When a N3≡Ga• dangling bond near the SiO2/GaN polar-face interfaces (0.7 Å into the GaN from interface 1, the Ga face, (0001), of GaN against SiO2, total charge 0, reaction: among the atoms of Ga-F + H2O, a step that breaks Ga-O, Ga-F and O-H and forms Ga-O, Ga-O and F-H) is calculated with RPBE (remark: one path at one site in one model; an end point may not be fully relaxed; may include a change elsewhere in the stack; the path dips below its end; not checked against measurements), the total-energy change from initial to final state is 1.24 eV. We ran optB88-vdW//rev-vdW-DF2 on bond cleavage in BH3* to yield BH2* and H* on Ir(111) with an acetylacetonate adlayer of 3.1 ligands nm⁻² (1.61 nm² cell, acac: acetylacetonate) (remark: the same calculation in rev-vdW-DF2 missed its lab check on clean surfaces' barriers; the layer has a lower arrangement that the search missed; the search may have missed a lower arrangement of the layer; any barrier to entering the layer is left out; no saddle was found on the path; further bonds break past the saddle; the top lies below the separated reactants or products) and found that its Ea,app along the proposed path (gas-phase reactant as reference) is -2.06 eV. We ran r2SCAN molecular dynamics on the recoil ejection of Hf from the surface of amorphous HfO2 with 6.7 OH per nm² (kick along the outward normal to the Hf atom, which has 7 Hf-O bonds to the surface and lies 4.27 Å below the highest atom, 1.19 nm² cell at 0 K, one trajectory after a recoil of 27.55 eV, the departing fragment being the kicked atoms with any ligands that hung on them, less any that have broken away) (remark: a learned potential made the glass) and found that its normal kinetic energy of the departing fragment at 10.3 fs is 25.59 eV, its normal kinetic energy of the departing fragment at 19.3 fs is 23.03 eV, its normal kinetic energy of the departing fragment at 29.8 fs is 20.56 eV, its normal kinetic energy of the departing fragment at 40.3 fs is 18.27 eV, its normal kinetic energy of the departing fragment at 52.3 fs is 15.83 eV and its normal kinetic energy of the departing fragment at 65.8 fs is 13.24 eV. When an extra S atom in amorphous Ta36Si14N50 (in one cell, at the highest saddle of the easiest endless path, with nearby atoms Si 2.03, Ta 2.34, Ta 2.61, Ta 2.63 Å away, without zero-point energy) is calculated with RPBE on rescaled r2SCAN geometries (remark: not checked against measurements; a cell of the glass isn't fully settled; the settled glass's own saddles weren't calculated, which makes the barrier unsure; a most stable site has a host atom moved to another place, and a lower one may have been missed; for H in metallic glasses such barriers are mostly above the measured ones; a learned potential made the glass), the diffusion activation energy ED is 3.49 eV.